DFT results

corundum-type Lu₂S₃, temperature: 300 by Boltzmann equation in r²SCAN -> orientationally averaged κ_lat at room temperature from r2SCAN 6.6 W/(m K), minimum over directions of the lattice thermal conductivity κ_l at room temperature from r2SCAN Boltzmann transport 6.02 W/(m K), anisotropy factor κ_lat(max)/κ_lat(min) at room temperature from the BTE with the r2SCAN meta-GGA 1.27, mean relative phonon linewidth at room temperature (BTE, r2SCAN) 1.70 %, off-diagonal fraction κ_OD/κ_L at room temperature (BTE, r2SCAN) 2.01 %
Ni₃Ge (211) surface [Pmmn, orthorhombic], spin polarization neglected by r²SCAN -> workfunction 4.89 eV
cubic Na₃Bi by r²SCAN+rVV10 -> magnetization M 0.00 Bohr magnetons per atom
Ba₇Bi₈O₂₄ [Pm3̄m, cubic] by r²SCAN, for the best-conducting or the mean polarisation -> E_pl of the lowest plasmon mode (best-conducting or average polarization) 1.78 eV